- amorphous InGaZnO4, In atom (bonded to 6 O; 3.93 Å from the defect) at interstitial H (charge -1; as H on metal; nearest metals Ga at 1.8 Å, In at 2.0 Å, Ga at 2.9 Å, In at 2.9 Å and In at 3.0 Å): HSE06 on r2SCAN geometries (remark: such values missed their lab check, which had only other elements; a learned potential made the glass; usually not the lowest form at this charge) quadrupole coupling C_Q of ¹¹⁵In 109 MHz